DFT results

Formula	Symmetry	System	Method	Remark	Result	expt.
Zr4Ni4Si3Ge	Pm	-	HSE06	-	near-Fermi-level density of states (DOS, window half-width ≈ 0.4 eV) 0.219 states/eV per atom	-
TiSnS2Se2	P-3m1	-	rVV10	-	compression modulus 36 GPa	-
CdCr₂Si₂O₈	P3̄c1	-	r2SCAN	-	net spin moment 0.0 μB/atom	-
FePd₂Ni	P2/m	pressure: 12 GPa	EAM (force field)	-	cell volume per atom 12 A^3/atom	-
Rb₂Sn₂SbBi	P3m1	-	TASK	-	conduction-band effective mass 0.11 m₀	-
Y₈C₂BiPb₃	Amm2	(001) biaxial strain, ε = +1.6%	r2SCAN	-	cell volume per atom 27 A^3/atom	-
h-boron nitride	P6₃/mmc	(0001) biaxial strain, ε = -4.5%	r2SCAN+rVV10	-	computed band gap Eg 4.5 eV	unstrained BN (hexagonal, P63/mmc): band gap 6.4 eV (approximate)
MgNiO₂	P4/mmm	-	HSE06	-	computed band gap Eg 3.1 eV	-
RbIBr6	R-3m	-	PET-MAD-S 1.6 (machine-learned potential)	-	lowest optical-branch frequency at the BZ center (negative for an imaginary mode) -55.55 cm-1	-
NaAg₂AlCl₆	R3	(101̄0) biaxial strain, ε∥ = +2.4%, ε⊥ = 0	PBEsol	-	conduction-band effective mass 0.33 m₀	-
SnGeO4	Cmmm	-1.2% biaxial strain in the (100) plane	CHGNet 0.3.0+D3(BJ) (machine-learned potential)	-	cell volume per atom 11 A^3/atom	-
SnGe₃C₆	R3m	-	r2SCAN	-	ρ 5.681 g cm⁻³; average nearest-neighbor distance 1.826 Å; lattice parameter along the a axis 2.946 Å; c-axis lattice parameter 47.67 Å; mean distance between the carbon site and the 4 closest atoms 1.804 Å	-
CoGaGe	P4/nmm	(001) biaxial strain, ε = +1.2%	rSCAN	-	near-Fermi-level density of states (DOS, window half-width ≈ 0.2 eV) 0.312 states/eV per atom; spin polarization ratio near the Fermi energy 10.99 %; max. atomic spin moment ms 0.733 Bohr magnetons	-
AgCuAlInSe₄	I4̄	-	MACE-MPA-0 (machine-learned potential)	-	cell volume per atom 25 A^3/atom	-
YPtAlGe	Cmcm	(001) biaxial strain, ε = -4.5%	BEEF-vdW	-	near-Fermi-level density of states (DOS, window half-width ≈ 0.2 eV) 0.424 states/eV per atom; energy relative to the unstrained structure 43.40 meV/atom; average in-plane stress (σxx + σyy)/2 (tensile > 0) -8.495 GPa	-
GdPdBi	P4₂/mmc	-	PBEsol	-	cell volume per atom 26 A^3/atom	-
HfRuFeGe	F4̄3m	using the TiRuFeGe cell parameters	r2SCAN	-	net spin moment 0.0 μB/atom	-
Co4Rh	I4/m	-	r2SCAN	-	lattice parameter along the a axis 5.709 Å; c-axis lattice parameter 3.577 Å; ρ 9.648 g cm⁻³; average nearest-neighbor distance 2.506 Å	-
B2 iron monosilicide	-	-0.5% [001] uniaxial strain	PBEsol	-	computed band gap Eg 0.0 eV	unstrained FeSi (B20 (ε), P213): band gap 0.05 eV
CrFCl₂	Immm	(001) biaxial strain, ε∥ = +2%, ε⊥ = 0	SCAN	doubtful	conduction-band effective mass 1.24 m₀	-
Mn₂Ni₃Au₃	Pmmm	-	SOGGA11	-	ΔEf -0.2 eV per atom	-
Pb2TiSiO6	P4/mmm	-	TASK	-	mh* (harmonic average over directions) 0.461 m₀	-
GaBN₂	P3m1	(0001) biaxial strain, ε = -2%	LDA	-	cell volume per atom 8 A^3/atom	-
Bi₄SeSTe₄	C2/m	ordering with C2/m symmetry, 67% of pairs unlike	HSE06+D3	-	ρ 7.454 g cm⁻³; average nearest-neighbor distance 2.907 Å; lattice parameter along the a axis 14.78 Å; lattice parameter b 8.554 Å; c-axis lattice parameter 11.50 Å; angle between the a and c axes of the conventional cell 116.7 °	-